DFT results

Crystal  Space group  Functional  Formation energy [eV/atom]
Cs2NaRhCl6  Fm-3m  PBEsol  -1.50